MgZn4S3Te2 (space group I-4m2); PBEsol; elastic constant C13: 49.61 GPa; elastic constant C33: 81.57 GPa; elastic constant C44: 22.18 GPa; Poisson's ratio (Hill average): 0.340; longitudinal speed of sound in a polycrystal: 4.439 km/s; transverse speed of sound in a polycrystal: 2.188 km/s
SrAlSi (strontium aluminum silicide) (space group P4/nmm, #129), using the CaAlSi cell parameters; PBEsol; density of states within about 0.2 eV of the Fermi level: 0.680 states/eV per atom; Drude plasma energy (mean over directions): 4.074 eV; Drude plasma energy (in the basal plane): 4.470 eV; Drude plasma energy (along c): 3.134 eV; resistivity times mean free path, ρλ (mean over directions): 13.65 10⁻¹⁶ Ω m²; resistivity times mean free path, ρλ (in the basal plane): 11.67 10⁻¹⁶ Ω m²
KNaCa2Br6 (potassium sodium calcium bromide) (space group R3, #146); PBEsol; elastic constant C13: 17.11 GPa; elastic constant C33: 28.25 GPa; elastic constant C44: 10.40 GPa; Poisson's ratio (Hill average): 0.336; longitudinal speed of sound in a polycrystal: 3.212 km/s; transverse speed of sound in a polycrystal: 1.598 km/s
AgInSe2 (silver indium selenide) (space group R-3m, #166); LDA; density of states within about 0.2 eV of the Fermi level: 0.366 states/eV per atom; mean Fermi velocity: 4.255 10⁵ m/s
BaCa2Al intermetallic (space group P4/mmm, #123); HSE06; elastic constant C13: 13.26 GPa; elastic constant C33: 32.49 GPa; elastic constant C44: 13.02 GPa; Poisson's ratio (Hill average): 0.213; longitudinal speed of sound in a polycrystal: 3.628 km/s; transverse speed of sound in a polycrystal: 2.190 km/s
ZrIr7 (space group Fm-3m); OFR2; energy of formation: -0.36 eV per atom
SbTe5 (space group P2/m, #10); r2SCAN; volume: 33.4 Å³ per atom
InGa2AlAs4 (space group Pmm2); CAM-B3LYP; theoretical band gap: 3.71 eV
In2Au4SbBi (space group Fmmm, #69); PBEsol; lowest optical phonon at the zone centre (negative if imaginary): 20.22 cm⁻¹
Y2O2Se (space group P-3m1, #164), +2.4% biaxial strain parallel to (0001); PBEsol; volume: 17.4 Å³ per atom
Li2BrClF8 (space group P-4, #81); r2SCAN+D3(BJ)-ATM (remark: doubtful: it relaxed to a cell whose proportions differ from the given one's by over 8%); static permittivity: 5.8
TiP4 (titanium phosphide) (space group C2/m, #12); PBEsol (remark: without LO-TO splitting); top optical phonon: 462 cm⁻¹
Al2In3PAs4 (space group R3m, #160); r2SCAN (remark: without LO-TO splitting); top optical phonon: 371 cm⁻¹
V2CN (space group P3m1, #156), using the Ta2CN cell parameters; PBEsol (remark: without LO-TO splitting); top optical phonon: 444 cm⁻¹
Sr2AgAu3Al6 intermetallic (space group P-6m2, #187); PBEsol; bulk modulus: 85 GPa
LaCoAl5 (space group P4/mmm); HSE06; bulk modulus: 90 GPa
HfGa2 intermetallic (space group Cmcm, #63); BEEF-vdW; density of states within about 0.2 eV of the Fermi level: 0.539 states/eV per atom
CaZn2P2 (space group P-3m1), -3% biaxial strain in the (0001) plane; PET-OMat-S (machine-learned potential); energy relative to the unstrained cell: 18.65 meV/atom; mean in-plane stress, positive in tension: -5.435 GPa
SiGe (space group P21, #4), -2% [100] uniaxial strain; r2SCAN; longest distance from Ge to its first shell of neighbours: 2.470 Å; mean transverse strain: 0.346 %
Ru5Al3 intermetallic (space group P-6m2, #187); PET-OMAD-S (machine-learned potential); elastic constant C44: 6.36 GPa; Poisson's ratio (Hill average): 0.388
3R-MoSe2; CHGNet 0.3.0+D3(BJ) (machine-learned potential); lowest optical phonon at the zone centre (negative if imaginary): 127.2 cm⁻¹
RuAgO4 (ruthenium silver oxide) (space group I-4, #82); PBEsol (remark: without LO-TO splitting); top optical phonon: 805 cm⁻¹
BaAu2InSn intermetallic (space group I-4m2, #119); PET-MAD-S 1.6 (machine-learned potential); energy of formation: -0.64 eV per atom
Mg4AlNbO8 (magnesium aluminum niobium oxide) (space group F-43m, #216); r2SCAN; hole mass (harmonic mean over directions): 1.814 m_e